Simulation summary

DFT-PBEsol predicts that NbP (F-43m, No. 216) has a formation energy of -0.02 eV per atom. DFT (LDA) gives cubic HfO2 (Fm-3m, No. 225) (remark: doubtful: it includes the strain energy of another functional's geometry) a formation energy of -3.93 eV per atom. When HfO2 (phase not stated) is measured, the formation enthalpy is -1120 kJ/mol, or -3.87 eV/atom (298 K). DFT (LDA) gives InVO4 (Cmcm, No. 63) a formation energy of -2.34 eV per atom. DFT (LDA) predicts that HgCdSnSe2S2 (C2, No. 5) (remark: doubtful: it includes the strain energy of another functional's geometry) has a formation energy of -0.39 eV per atom. DFT-PBEsol gives TlGaSb2 (P4/mmm, No. 123) a formation energy of 0.10 eV per atom. r2SCAN+D3(BJ)+SOC gives Zr3S2Se4 (P-3m1, No. 164) (remark: doubtful: it includes the strain energy of another functional's geometry) a formation energy of -1.67 eV per atom. PBE+U gives Eu5Ga2Al3Sn (P-6m2) a formation energy of -0.48 eV per atom. PET-MAD-S 1.6 (machine-learned potential) gives cubic CsGeI3 (Pm-3m) a formation energy of -1.07 eV per atom. PET-MAD-S 1.6 (machine-learned potential) gives ordered W0.5Mo0.5SeTe (P3m1, No. 156) (remark: doubtful: it includes the strain energy of another functional's geometry) a formation energy of -0.40 eV per atom. DFT (LDA) predicts that ordered Si1.5Sn0.5C (P3m1, No. 156) (remark: doubtful: it includes the strain energy of another functional's geometry) has a formation energy of 0.16 eV per atom. DFT-r2SCAN predicts that CuCr2Se4 (Fd-3m) (remark: doubtful: it includes the strain energy of another functional's geometry) has a formation energy of -0.67 eV per atom. DFT-PBE predicts that Fe2PtNi5 (Pmmm, No. 47) has a formation energy of -0.12 eV per atom. MACE-MPA-0+D3(BJ) (machine-learned potential) predicts that cubic BaSnO3 (Pm-3m) (started as Pm-3m) has a formation energy of -2.46 eV per atom. PET-OMAD-S (machine-learned potential) predicts that GaVC2 (Cm, No. 8) has a formation energy of 0.41 eV per atom. BLYP gives ordered Sn0.25Si0.75S2 (Pmmm, No. 47) (remark: doubtful: it includes the strain energy of another functional's geometry) a formation energy of -0.15 eV per atom. PET-MAD-S 1.6+D3(BJ) (machine-learned potential) gives ZrSSe (P3m1) a formation energy of -1.73 eV per atom. DFT-r2SCAN predicts that YIn2GaSb4 (Pmm2) (remark: doubtful: it includes the strain energy of another functional's geometry) has a formation energy of -0.24 eV per atom. DFT (LDA) gives Cs2ZrF4Br2 (P4/mmm, No. 123) (remark: doubtful: it includes the strain energy of another functional's geometry) a formation energy of -2.68 eV per atom. AM05 gives In2Te5 (I4/m, No. 87) a formation energy of -0.21 eV per atom. Experiment gives In2Te5 (phase not stated) a formation enthalpy of -175.3 kJ/mol (298.15 K). MS2 predicts that InB4Sb5 (Cm, No. 8) (remark: doubtful: it includes the strain energy of another functional's geometry) has a formation energy of 0.39 eV per atom. DFT-PBE predicts that SbTaC2 (P3m1, No. 156) has a formation energy of 0.57 eV per atom. PET-OMat-S (machine-learned potential) gives Cr6AlSiC4 (P-6m2, No. 187) a formation energy of -0.12 eV per atom. MACE-MPA-0+D3(BJ) (machine-learned potential) predicts that Pb2ZrSnO6 (R3m, No. 160) has a formation energy of -2.15 eV per atom. DFT-r2SCAN predicts that a nanosheet of PbCl2 has a formation energy of -1.32 eV per atom.